Simulation summary

* Al₃P₂As (#156), -1% uniaxial strain along [0001]: DFT-PBE static dielectric constant 11